DFT results

| Compound | Symmetry | System | Functional | Remark | Result |
|---|---|---|---|---|---|
| ScMnPt | Amm2 | - | DFT (PBE) | - | unit cell dimension a 4.135 Å; cell parameter along the b axis 11.67 Å; lattice parameter c 6.627 Å |
| HfZrW2P4 | Pmm2 | -1.5% isotropic strain within the (010) plane | DFT (r2SCAN) | - | V/N 15.9 Å^3/atom |
| Cs2Se | Pnma | started as Pnma | SevenNet-0 (machine-learned potential) | - | V/N 46.6 Å^3/atom |
| MnNi | Amm2 | +3% [010] uniaxial strain, lateral dimensions fixed | DFT (PBEsol) | - | net spin moment 0.00 Bohr magnetons per atom |
| VS2 | - | 2D form, biaxial in-plane strain ε = +1% | DFT (r2SCAN) | - | electron affinity 5.79 eV |
| SnCdO2 | - | 2D form | DFT (PBE) | doubtful | electron affinity 2.00 eV |
| Li3OCl | Pm-3m | +2.25% biaxial strain in the (111) plane, other dimensions held | hybrid DFT (HSE06) | - | calculated lowest direct bandgap 6.373 eV |
| In4TeSeS2 | P3m1 | ordered P3m1 structure with 0% unlike-atom pairs | PBE+D3(BJ) | - | V/N 29.2 Å^3/atom |
| Ba4PbHf5O15 | P4/mmm | - | DFT (r2SCAN) | - | enthalpy of formation -3.57 eV atom⁻¹ |
| Mn3Co3GaGe | P4mm | uniaxially strained by -2% along [001] | DFT (PBEsol) | - | net spin moment 1.16 Bohr magnetons per atom |
| B6N5P | Cm | - | DFT (PBE) | - | unit cell dimension a 10.02 Å; cell parameter along the b axis 2.665 Å; lattice parameter c 6.442 Å; mass density 3.334 g cm⁻³; average nearest-neighbor distance 1.604 Å; angle between the a and c axes of the conventional cell 106.2 ° |
| PdNi7Ge4Si4 | Pm | +2.25% isotropic strain within the (001) plane | rVV10 | - | DOS within ~0.4 eV of E_F 0.352 states/eV per atom |
| PdNi3GeSi3 | Pm | - | DFT (r2SCAN) | - | DOS within ~0.2 eV of E_F 0.298 states/eV per atom |
| Pb4S3Se | Pm | - | DFT (PBEsol) | - | minimum optical phonon frequency ω_min at the Γ point (imaginary modes negative) 33.39 cm⁻¹ |
| Ga5InN6 | R3 | - | DFT (r2SCAN) | - | mass density 6.277 g cm⁻³; average nearest-neighbor distance 1.965 Å; unit cell dimension a 5.629 Å; lattice parameter c 15.83 Å; mean distance between the indium site and the 4 closest atoms 2.126 Å |
| Fe2Ni | I4/mmm | at 4.5 GPa | DFT (PBEsol) | - | DOS within ~0.2 eV of E_F 0.801 states/eV per atom; Fermi-surface average of v_F 3.522 10⁵ m/s; DOS spin polarization near E_F -0.71 %; maximum atom-resolved spin moment 2.319 Bohr magnetons |
| ZrNiSi2 | Pmn2_1 | - | DFT (PBE) | - | enthalpy of formation -0.64 eV atom⁻¹ |
| Cs3MnO3 | P21/c | - | PBE+U | - | maximum atom-resolved spin moment 3.760 Bohr magnetons |
| Hf3Zr4N7 | C2/m | - | DFT (PBE) | - | unit cell dimension a 10.72 Å; cell parameter along the b axis 3.230 Å; lattice parameter c 9.695 Å; mass density 9.923 g cm⁻³; average nearest-neighbor distance 2.265 Å; angle between the a and c axes of the conventional cell 95.63 ° |
| Mn2NiCuSb2 | R3m | - | SCAN | doubtful: it includes the strain energy of another functional's geometry | enthalpy of formation -0.27 eV atom⁻¹ |
| cadmoselite (CdSe) | - | +0.75% isotropic strain within the (0001) plane | vdW-DF-C09 | - | elastic strain energy 0.765 meV atom⁻¹; direction-averaged in-plane stress σ_ip (positive for tension) 0.572 GPa |
| AgNbS3 | R3c | +3.6% [1-100] uniaxial strain, lateral dimensions fixed | MACE-MPA-0+D3(BJ) (machine-learned potential) | - | elastic strain energy -1.878 meV atom⁻¹; uniaxial stress (tension positive) 3.869 GPa |
| YHfZr3AlN2 | P3m1 | - | DFT (PBEsol) | - | mass density 7.105 g cm⁻³; average nearest-neighbor distance 2.456 Å; unit cell dimension a 3.238 Å; lattice parameter c 15.34 Å; mean distance between the yttrium site and the 12 closest atoms 3.337 Å |
| BaPbZr2O6 | Amm2 | -2% isotropic strain within the (100) plane | DFT (PBEsol) | - | V/N 14.1 Å^3/atom |